DFT results

Bi4 Cd1 Sr4 Zn1 (space group Cm) ((001) in-plane biaxial strain of +3.6%) was studied in r²SCAN (remark: without LO-TO splitting), where its highest Γ-point phonon frequency equals 152 cm⁻¹. Ca1 P2 Zr1 (space group R-3m) was studied in PET-OMAD-S (machine-learned potential) (remark: without LO-TO splitting), where its highest Γ-point phonon frequency equals 320 cm⁻¹. Within r²SCAN, Li2 Nb2 S1 Se3 (space group P3m1) (-1.5% [11-20] uniaxial strain) (remark: without LO-TO splitting) is found to have a highest Γ-point phonon frequency of 419 cm⁻¹. Within r²SCAN, Ag3 Sc2 (space group I4/mmm) (under 7.5 GPa pressure) (remark: without LO-TO splitting) is found to have a highest Γ-point phonon frequency of 253 cm⁻¹. Al2 La2 Ni1 Zn3 (space group P3m1) was studied in GGA-PBEsol (remark: without LO-TO splitting), where its highest Γ-point phonon frequency equals 307 cm⁻¹. Mg3Mn3Se4Te2 (space group P3m1) (+3% biaxial strain in the (0001) plane) was studied in r²SCAN (remark: not the ground state; without LO-TO splitting), where its highest Γ-point phonon frequency equals 299 cm⁻¹. Within GGA-PBEsol, Hf1 Si6 Ti2 (space group C222) (remark: without LO-TO splitting) is found to have a highest Γ-point phonon frequency of 386 cm⁻¹. Au3 In1 Sc4 (space group R-3m) ((10-10) in-plane biaxial strain of +1%) was studied in r²SCAN (remark: without LO-TO splitting), where its highest Γ-point phonon frequency equals 221 cm⁻¹.